Simulation summary

α-cristobalite SiO2(101) with 4.9 single silanols per nm², band of the Si-O stretch of O bonded to Mo and Si (mixed with the Mo-O stretch of O bonded to Mo and Si; one mode per cell) at the reacting site after the step O-MoCl3(OH)* + H2O → O-MoCl2(OH)2* + HCl (earlier: MoCl5 binds at O-H and loses Cl as HCl, then H2O replaces the grafted group's Cl with OH, releasing HCl), 1.6 nm² cell
functional: r2SCAN+rVV10
remark: not checked against measurements; the product may have lower forms
infrared intensity per cell for polarization perpendicular to the surface: 410 km/mol

bare Ru(0001), band of the symmetric Ru-Ti stretch of Ti bonded to two Cl and four Ru (mixed with the symmetric Ti-Cl stretch of Cl bonded to Ru and Ti; one mode per cell) at the reacting site before the step TiCl2* → TiCl* + Cl* (earlier: TiCl4 dissociates at its bond to Cl, then the fragment gives Cl to the face), 1.0 nm² cell
functional: rev-vdW-DF2
remark: not checked against measurements
infrared intensity per cell for polarization perpendicular to the surface: 9.5 km/mol

(110)-oriented silicon with hydrogen surface termination outside the reaction site, band of the bend of SiH bonded to three Si (4 modes per cell) at the reacting site after the step H2O(g) → OH* + H* (at two bonded surface atoms (bare Si and bare Si)), 1.3 nm² cell
functional: PBEsol
remark: not checked against measurements; the product may have lower forms
infrared intensity per cell for polarization perpendicular to the surface: 1.9 km/mol

β-Si3N4(0001) with OH and NH coverages of 6.0 and 6.0 nm⁻², band of the Si-O stretch of OH bonded to Si (2 modes per cell) at the reacting site before the step O-H* + SiMe3(NMe2) → O-SiMe3* + HNMe2, 1.5 nm² cell
functional: PBEsol
remark: not checked against measurements
infrared intensity per cell for polarization perpendicular to the surface: 68 km/mol